{"compound": "tetragonal Na6HfO5", "space_group": "No. 107", "method": "DFT (r2SCAN)", "electron mass m* in the basal (ab) plane [m_e]": 0.45, "electron effective mass me* along the c direction [m_e]": 0.46}
{"compound": "monoclinic CsPO3", "space_group": "No. 14", "method": "r2SCAN shifted to the HSE06 gap", "long-wavelength index of refraction": 1.57, "high-frequency dielectric constant": 2.47, "real refractive index (589 nm)": 1.58, "birefringence in the long-wavelength limit": 0.021, "birefringence value (Δn) at λ = 589 nm": 0.022, "νd": 76}
{"compound": "cubic BaPd3O4", "space_group": "No. 223", "method": "DFT (r2SCAN)", "ε1 at 633 nm": 2.4, "absorptive part ε2 of the complex permittivity for 633 nm light": 7.2}
{"compound": "VW3B4", "space_group": "Pmm2", "method": "DFT (r2SCAN)", "E_f [eV/atom]": -0.53}
{"compound": "monoclinic Sr3PtGa3", "space_group": "No. 12", "method": "DFT (r2SCAN)", "C11 [GPa]": 56.1, "C12 [GPa]": 27.5, "C13 [GPa]": 27.4, "C22 [GPa]": 59.5, "C23 [GPa]": 41.3, "C33 [GPa]": 74.7}
{"compound": "K2CdI2F2", "space_group": "I4/mmm", "method": "r2SCAN+rVV10 shifted to the HSE06 gap", "no(589 nm)": 1.79, "n (E ∥ c, λ = 589 nm)": 1.97}
{"compound": "tetragonal RhPtIn4", "space_group": "No. 123", "method": "DFT (r2SCAN)", "number of 5p electrons per indium atom in filled states": 1.9, "mean energy of the filled indium 5p states measured from the Fermi level [eV]": -3.44}
{"compound": "cubic Y2Rh6Si", "space_group": "No. 225", "method": "DFT (r2SCAN)", "average Bader volume of Y [Å³]": 13.6, "average Bader volume of Rh [Å³]": 18.8, "average Bader volume of Si [Å³]": 7.8}
{"compound": "tetragonal Mn12Zn4CN3", "space_group": "No. 123", "method": "DFT (r2SCAN)", "dNN(Mn–N) [Å]": 1.92, "dNN(Mn–C) [Å]": 1.96, "dNN(Mn–Zn) [Å]": 2.73}
{"compound": "hexagonal LaAgAs", "space_group": "No. 194", "method": "DFT (r2SCAN)", "shear modulus [GPa]": 39.1, "elastic modulus [GPa]": 101, "negative ratio of transverse to axial strain": 0.29, "calculated density [g/cm^3]": 7.44, "B [GPa]": 76.5, "universal anisotropy index (5G_V/GR + KV/KR − 6)": 0.29}
{"compound": "orthorhombic Pd2AgAu3", "space_group": "No. 70", "method": "DFT (r2SCAN)", "average Bader volume of Pd [Å³]": 15.5, "average Bader volume of Ag [Å³]": 14.8, "average Bader volume of Au [Å³]": 17.7}
{"compound": "tetragonal V2MoCo9", "space_group": "No. 123", "method": "DFT (r2SCAN)", "calculated band gap [eV]": 0.00}
{"compound": "monoclinic BaZnPuO5", "space_group": "No. 15", "method": "r2SCAN shifted to the HSE06 gap", "long-wavelength index of refraction": 2.13, "high-frequency dielectric constant": 4.53, "real refractive index (589 nm)": 2.29, "birefringence in the long-wavelength limit": 0.056, "birefringence value (Δn) at λ = 589 nm": 0.245, "direct absorption edge (α = 1 μm⁻¹) [eV]": 2.47}
{"compound": "Hf3Mn4P4", "space_group": "Immm", "method": "DFT (r2SCAN)", "incompressibility [GPa]": 136}
{"compound": "MnPd3Cu3", "space_group": "P63/m", "method": "DFT (r2SCAN)", "V/N [A^3/atom]": 13.5}
{"compound": "orthorhombic Y2Ti3O9", "space_group": "No. 62", "method": "DFT (r2SCAN)", "V/N [A^3/atom]": 11.7}